r²SCAN predicts that Cl trapped at a vacancy of N in NbN [P-6m2] (remark: not checked against measurements; the small cell strains the interstitial, raising its energy) has a common logarithm of the vacancy content per matrix atom that puts half of the Cl in Cl–vacancy complexes at 100 °C of -111.5, a common logarithm of the vacancy content per matrix atom that puts half of the Cl in Cl–vacancy complexes at 400 °C of -61.6 and a common logarithm of the vacancy content per matrix atom that puts half of the Cl in Cl–vacancy complexes at 800 °C of -38.4. RPBE on rescaled r²SCAN geometries predicts that one Cl atom captured by the Si monovacancy in hexagonal tantalum disilicide [P6_222, hexagonal] (remark: not checked against measurements) has a common logarithm of the vacancy content per matrix atom that puts half of the Cl in Cl–vacancy complexes at 100 °C of -72.2, a common logarithm of the vacancy content per matrix atom that puts half of the Cl in Cl–vacancy complexes at 400 °C of -40.0 and a common logarithm of the vacancy content per matrix atom that puts half of the Cl in Cl–vacancy complexes at 800 °C of -25.1.